Compound, Space group, Case, Theory, Remark, Result
Ta2WVS8, P-6m2, "Bi substituting for Ta, 1 in 6", DFT (r2SCAN), doubtful, total magnetization of the cell 4.824 μB
rhombohedral titanium tin telluride Ti4SnTe8, R-3m, "neutral missing Ti atom (site 2 of 2), 26 atoms per supercell", DFT (r2SCAN), doubtful, total magnetization of the cell 0.051 μB; maximum site-projected spin moment 0.610 μB
antiferrodistortive strontium titanate, -, "substitutional Li on the Ti site, 1/8 substitution", DFT (r2SCAN), "doubtful: the moment doesn't fit the electron count, so bands are partly filled on this k-mesh", total magnetization of the cell 2.814 μB; maximum site-projected spin moment 0.283 μB
cubic magnesium hexafluorozirconate, Fm-3m, "substitutional Bi on the Zr site, 1/4 substitution", AM05, -, total magnetization of the cell 1 μB; maximum site-projected spin moment 0.254 μB
wurtzite InAs, P63mc, "Na substituting for In, 1 in 18", HSE12, doubtful, total magnetization of the cell 2 μB
monoclinic mercury thallium tin iodide HgTl2SnI4, C2/m, "substitutional Mg on the Tl site, x_Mg = 25%", DFT (r2SCAN), "doubtful: the cells may differ in a second way, such as a distortion that only some of them made, so their differences needn't come from the stated change", total magnetization of the cell 1 μB; maximum site-projected spin moment 0.338 μB
ZnO, P3m1, "Cu substituting for Zn, 1 in 18", DFT-PBEsol, -, total magnetization of the cell 1 μB; maximum site-projected spin moment 0.552 μB
chalcopyrite CuGaTe2, I-42d, "Mn substituting for Ga, 1 in 10", hybrid DFT (HSE06), doubtful, total magnetization of the cell 4 μB
triclinic FrSbO3, P-1, "neutral missing Sb atom, 30 atoms per supercell", DFT-PBEsol, doubtful: the cell isn't fully relaxed, total magnetization of the cell 5 μB; maximum site-projected spin moment 0.658 μB
Ga5Al2P7, Cm, "neutral Ga-on-P antisite (site 4 of 7), 42-atom cell", r2SCAN+D4, "doubtful: the moment doesn't fit the electron count, so bands are partly filled on this k-mesh", total magnetization of the cell 1.186 μB; maximum site-projected spin moment 0.166 μB
γ-calcium sulfate, P6422, "substitutional vanadium on the S site, 1/6 substitution", DFT-PBEsol, -, total magnetization of the cell 0.999 μB; maximum site-projected spin moment 0.157 μB
orthorhombic cesium octahydrotriborate, Cmcm, "neutral missing H atom (site 2 of 3), 72 atoms per supercell", r2SCAN+rVV10, -, total magnetization of the cell 1 μB; maximum site-projected spin moment 0.101 μB
rhombohedral Al6BP7, R3m, "neutral missing Al atom (site 6 of 6), 56 atoms per supercell", DFT (r2SCAN), "doubtful: the moment doesn't fit the electron count, so bands are partly filled on this k-mesh", total magnetization of the cell 1.212 μB; maximum site-projected spin moment 0.190 μB
monoclinic zirconium vanadium oxide ZrVO4, C2/m, "substitutional F on the O site (site 2 of 4), x_F = 12.5%", PBEsol+SOC, -, total magnetization of the cell 2.999 μB; maximum site-projected spin moment 1.790 μB; largest absolute orbital contribution to an atom's magnetic moment 0.075 μB
orthorhombic ruthenium indium bismuth oxide RuIn2BiO8, Cmmm, "neutral missing O atom (next to 1 Bi, 1 In and 1 Ru), 24 atoms per supercell", r2SCAN+D3(BJ), "doubtful: the cells may be in different spin or electronic states, so their differences needn't come from the stated change", total magnetization of the cell 4.049 μB; maximum site-projected spin moment 1.568 μB
Bi2Sb2S3Se3, -, "neutral antisite S on the Bi sublattice (3-fold site) in a sheet, 30 atoms per supercell", PBEsol+D3(BJ), -, total magnetization of the cell 1 μB; maximum site-projected spin moment 0.216 μB
cubic cesium potassium titanium fluoride Cs2KTiF6, Fm-3m, "neutral missing Cs atom, 30 atoms per supercell", hybrid DFT (HSE06), -, total magnetization of the cell 2 μB; maximum site-projected spin moment 0.672 μB
hexagonal rubidium sodium arsenide Rb2NaAs, P63/mmc, "substitutional Sn on the As site, 1/8 substitution", hybrid DFT (HSE06), -, total magnetization of the cell 1.003 μB
Li3IrO4, P-1, "K substituting for Li (site 1 of 2), 1 in 18", DFT-PBEsol, -, total magnetization of the cell 0.000 μB; maximum site-projected spin moment 0.824 μB
hexagonal alumina, P63/mmc, "neutral missing Al atom (6-fold site), 40 atoms per supercell", PBEsol+SOC, -, total magnetization of the cell 2.996 μB; maximum site-projected spin moment 0.382 μB; largest absolute orbital contribution to an atom's magnetic moment 0.004 μB
M-gadolinium tantalate, -, "substitutional Ni on the Ta site, 1/4 substitution", DFT-PBEsol, -, total magnetization of the cell 29 μB; maximum site-projected spin moment 6.867 μB
α-sodium dichromate, -, "substitutional Cl on the O site (site 1 of 7), 1/28 substitution", DFT (r2SCAN), -, total magnetization of the cell 1 μB; maximum site-projected spin moment 0.762 μB
trigonal lithium calcium gallium fluoride LiCaGaF6, P312, "neutral missing F atom, 27 atoms per supercell", DFT (r2SCAN), -, total magnetization of the cell 1 μB; maximum site-projected spin moment 0.164 μB
GeSi2, P63/mmc, "neutral Ge vacancy, 36-atom cell", revPBE0, -, total magnetization of the cell 2 μB; maximum site-projected spin moment 0.198 μB
tetragonal rubidium platinum hydride Rb3PtH5, P4/mbm, "neutral native Rb interstitial, 36 atoms per supercell", hybrid DFT (HSE06), doubtful, total magnetization of the cell 0.249 μB; maximum site-projected spin moment 0.005 μB
Al2TaNbO8, Cm, "N substituting for O (site 8 of 8), 4.17% N", DFT-PBEsol, -, total magnetization of the cell 1 μB; maximum site-projected spin moment 0.518 μB
CaAl2SiO6, Cc, "Sn substituting for Al (6-fold site), 1 in 8", MVS, "doubtful: the moment doesn't fit the electron count, so bands are partly filled on this k-mesh", total magnetization of the cell 0.864 μB; maximum site-projected spin moment 0.269 μB
orthorhombic barium cobalt sulfide BaCo2S3, Cmcm, "substitutional N on the S site (4-fold site), 1/12 substitution", hybrid DFT (HSE06), -, total magnetization of the cell 19 μB; maximum site-projected spin moment 2.427 μB
perovskite YGaO3, -, "substitutional Ti on the Y site, 1/8 substitution", DFT (r2SCAN), -, total magnetization of the cell 1 μB; maximum site-projected spin moment 0.822 μB
cubic scandium carbide Sc4C3, I-43d, "substitutional F on the C site, 1/12 substitution", N12, "doubtful: a missing or small moment may come from starting with too little spin, or none", total magnetization of the cell 0.082 μB; maximum site-projected spin moment 0.006 μB
orthorhombic cesium lanthanum copper selenide CsLa2CuSe4, Cmcm, "neutral native La interstitial, 32 atoms per supercell", DFT (r2SCAN), "doubtful: the moment doesn't fit the electron count, so bands are partly filled on this k-mesh", total magnetization of the cell 2.111 μB; maximum site-projected spin moment 0.466 μB
SiO2, P21/c, "Ga substituting for Si (site 3 of 4), 1 in 16", r2SCAN+D3(BJ), -, total magnetization of the cell 1 μB; maximum site-projected spin moment 0.360 μB